First-principles data

Compound  Space group  Theory  Result
ZnTe/MgSe heterojunction, pseudomorphic on ZnTe(110)  -  HSE06 + SOC  conduction band discontinuity ΔEc (positive if higher in the second layer) -0.399 eV; valence band discontinuity ΔEv (positive if higher in the first layer) 1.64 eV; calculated band gap of the first layer 1.99 eV; calculated band gap of the second layer 3.23 eV
orthorhombic Mg2SiO4(100) with a δ-NbN(100) overlayer  -  r2SCAN+rVV10  closest atomic contact across the interface 2.03 angstrom; interface dipole 1.51 eV
LaGaO3(100)–Fe(110) interface  -  r2SCAN+rVV10 with HSE06 band edges  electron injection barrier 1.83 eV
chalcopyrite CdSiAs2  I-42d  r²SCAN  magnetization M 0.00 μB per atom